r2SCAN predicts that an O atom (bonded to 3 In; 2.79 Å from the defect) at an O vacancy holding one H (charge +1; as H on metal; the missing O was bonded to 2 In and 1 Ga; nearest metals In at 2.0 Å, Ga at 2.0 Å, In at 2.1 Å, Ga at 3.0 Å and In at 3.5 Å) in low-density amorphous InGaZnO$_4$ (5.24 g/cm³) (remark: such values missed their lab check; a learned potential made the glass) has a ¹⁷O quadrupolar coupling constant C_Q of 4.68 MHz and a quadrupole asymmetry parameter η of 0.60.